DFT results

NO(ads) on CoSi₂(111) with Si termination; rev-vdW-DF2; ZPE change on adsorption 0.05 eV; total net Bader charge summed over the adsorbate atoms -1.57 e; adsorption-induced work function change at a coverage of one adsorbate per 1.12 nm² 0.11 eV; maximum harmonic vibrational wavenumber of the adsorbate 888 cm-1
SiCl₃I on the Ni/Si-terminated (111) surface of NiSi; rev-vdW-DF2; ZPE change on adsorption 0.02 eV; total net Bader charge summed over the adsorbate atoms 0.01 e; adsorption-induced work function change at a coverage of one adsorbate per 1.16 nm² -0.28 eV; maximum harmonic vibrational wavenumber of the adsorbate 582 cm-1